Q: What does GGA-PBE give for cubic antiperovskite Na₃OCl (ε_biax = -2% in the (001) plane)?
A: The mean electronic relative permittivity is 2.881, the long-wavelength refractive index (mean over directions) is 1.697 and the birefringence (extraordinary less ordinary index) is 0.006.